copper germanide [P63/mmc] (spin-orbit: if heavy) was studied in phonons alone in r2SCAN, at 300 K, where its phonon-limited resistivity at 300 K equals 7.64 μΩ cm and its mean free path of electrons at 300 K in r2SCAN, with any correction for spin-orbit coupling equals 13.0 nm.

scandium monosilicide [I41/amd] (spin-orbit: if heavy) was studied in phonons alone in r2SCAN, at 300 K, where its phonon-limited resistivity at 300 K equals 37.75 μΩ cm and its mean free path of electrons at 300 K in r2SCAN, with any correction for spin-orbit coupling equals 5.6 nm. In experiments on ScSi (Cmcm), the resistivity is 30 μΩ cm (293 K).

Within phonons alone in PBEsol, with the spins held in order, at 300 K, FeCo2 [P-3m1] is found to have a phonon-limited resistivity at 300 K of 6.08 μΩ cm and a phonon-limited mean free path of electrons at 300 K of 28.9 nm.

Ti3C2O2 [R-3m] (spin-orbit: if heavy) was studied in phonons alone in r2SCAN, at 300 K, where its phonon-limited resistivity at 300 K equals 68.85 μΩ cm and its mean free path of electrons at 300 K in r2SCAN, with any correction for spin-orbit coupling equals 7.6 nm.

Na7ScSe2 [R-3m] (spin-orbit: if heavy) was studied in phonons alone in r2SCAN, at 300 K, where its phonon-limited resistivity at 300 K equals 10.22 μΩ cm and its mean free path of electrons at 300 K in r2SCAN, with any correction for spin-orbit coupling equals 24.3 nm.

Within phonons alone in PBEsol, with the spins held in order, at 300 K, Fe2Al [P-3m1] is found to have a phonon-limited resistivity at 300 K of 7.96 μΩ cm and a phonon-limited mean free path of electrons at 300 K of 14.8 nm.

Within phonons alone in r2SCAN, at 300 K, LiPdAg6 [Fm-3m] (spin-orbit: if heavy) is found to have a phonon-limited resistivity at 300 K of 3.75 μΩ cm and a mean free path of electrons at 300 K in r2SCAN, with any correction for spin-orbit coupling of 41.8 nm.

Within phonons alone in r2SCAN, at 300 K, Sc8C3S5 [R-3m] (spin-orbit: if heavy) is found to have a phonon-limited resistivity at 300 K of 22.57 μΩ cm and a mean free path of electrons at 300 K in r2SCAN, with any correction for spin-orbit coupling of 10.6 nm.

CoCuAl3 [P3m1] (spin-orbit: if heavy) was studied in phonons alone in r2SCAN, at 300 K, where its phonon-limited resistivity at 300 K equals 12.32 μΩ cm and its mean free path of electrons at 300 K in r2SCAN, with any correction for spin-orbit coupling equals 20.9 nm.

Mn3Co2 [I4/mmm] was studied in phonons alone in PBEsol, with the spins held in order, at 300 K (remark: relaxed again to a volume 8% smaller than its try's), where its phonon-limited resistivity at 300 K equals 63.05 μΩ cm and its phonon-limited mean free path of electrons at 300 K equals 5.0 nm.

Within the Boltzmann equation for a metal (on r2SCAN's electron-phonon coupling, with PBEsol's spin-orbit correction), LuYAl6 [P4/mmm] (spin-orbit: if heavy) is found to have a phonon-limited resistivity at 300 K of 8.14 μΩ cm, a phonon-limited resistivity at 300 K along the best direction in r2SCAN, with any correction for spin-orbit coupling of 8.08 μΩ cm, a ratio of the highest to the lowest resistivity by direction in r2SCAN, with any correction for spin-orbit coupling of 1.02, a mean free path of electrons at 300 K in r2SCAN, with any correction for spin-orbit coupling of 18.2 nm, a Drude lifetime of the electrons at 300 K in r2SCAN, with any correction for spin-orbit coupling of 16.9 fs and a resistivity at 300 K of a square wire 8 nm wide in r2SCAN, with any correction for spin-orbit coupling of 28.6 μΩ cm.

Ni3PdAs4 [P-3m1] (spin-orbit: if heavy) was studied in phonons alone in r2SCAN, at 300 K, where its phonon-limited resistivity at 300 K equals 24.89 μΩ cm and its mean free path of electrons at 300 K in r2SCAN, with any correction for spin-orbit coupling equals 4.5 nm.

Within the Boltzmann equation for a metal (on r2SCAN's electron-phonon coupling, with PBEsol's spin-orbit correction), Sc3BiAs2 [P-3m1] (spin-orbit: if heavy) is found to have a phonon-limited resistivity at 300 K of 39.81 μΩ cm, a phonon-limited resistivity at 300 K along the best direction in r2SCAN, with any correction for spin-orbit coupling of 32.22 μΩ cm, a ratio of the highest to the lowest resistivity by direction in r2SCAN, with any correction for spin-orbit coupling of 2.34, a mean free path of electrons at 300 K in r2SCAN, with any correction for spin-orbit coupling of 9.4 nm, a Drude lifetime of the electrons at 300 K in r2SCAN, with any correction for spin-orbit coupling of 18.6 fs and a resistivity at 300 K of a square wire 8 nm wide in r2SCAN, with any correction for spin-orbit coupling of 66.3 μΩ cm.

Within the Boltzmann equation for a metal (on r2SCAN's electron-phonon coupling, with PBEsol's spin-orbit correction), Sc3BiSb2 [P-3m1] (spin-orbit: if heavy) is found to have a phonon-limited resistivity at 300 K of 21.96 μΩ cm, a phonon-limited resistivity at 300 K along the best direction in r2SCAN, with any correction for spin-orbit coupling of 21.62 μΩ cm, a ratio of the highest to the lowest resistivity by direction in r2SCAN, with any correction for spin-orbit coupling of 1.05, a mean free path of electrons at 300 K in r2SCAN, with any correction for spin-orbit coupling of 22.8 nm, a Drude lifetime of the electrons at 300 K in r2SCAN, with any correction for spin-orbit coupling of 36.1 fs and a resistivity at 300 K of a square wire 8 nm wide in r2SCAN, with any correction for spin-orbit coupling of 81.0 μΩ cm.

CaNiAl4As2 [R-3m] (spin-orbit: if heavy) was studied in phonons alone in r2SCAN, at 300 K, where its phonon-limited resistivity at 300 K equals 30.44 μΩ cm and its mean free path of electrons at 300 K in r2SCAN, with any correction for spin-orbit coupling equals 16.2 nm.

MnPd7 [P-6m2] was studied in phonons alone in PBEsol, with the spins held in order, at 300 K, where its phonon-limited resistivity at 300 K equals 12.87 μΩ cm and its phonon-limited mean free path of electrons at 300 K equals 14.2 nm.

Within the Boltzmann equation for a metal (on r2SCAN's electron-phonon coupling, with PBEsol's spin-orbit correction), MgPt5Si [P4/mmm] (spin-orbit: if heavy) is found to have a phonon-limited resistivity at 300 K of 21.45 μΩ cm, a phonon-limited resistivity at 300 K along the best direction in r2SCAN, with any correction for spin-orbit coupling of 19.18 μΩ cm, a ratio of the highest to the lowest resistivity by direction in r2SCAN, with any correction for spin-orbit coupling of 1.47, a mean free path of electrons at 300 K of 6.8 nm, a Drude lifetime of the electrons at 300 K in r2SCAN, with any correction for spin-orbit coupling of 12.1 fs and a resistivity at 300 K of a square wire 8 nm wide in r2SCAN, with any correction for spin-orbit coupling of 32.2 μΩ cm.